[PBEsol on HSE06 geometries] α-Al2O3 (space group R-3c), Ge on Al's site next to Ge on Al's site, charge +1, spin 1/2, about C3 symmetry (remark: this charge is never the stable one): total net spin on aluminum atoms = 0.03 electrons, total net spin on germanium atoms = 0.38 electrons, total net spin on oxygen atoms = 0.60 electrons
[r2SCAN on HSE06 geometries] wurtzite aluminum nitride, Mn-for-Al substitution (MnAl), q = -1, S = 5/2, approximately C_3v symmetry: total net spin on aluminum atoms = 0.14 electrons, total net spin on manganese atoms = 4.44 electrons, total net spin on nitrogen atoms = 0.42 electrons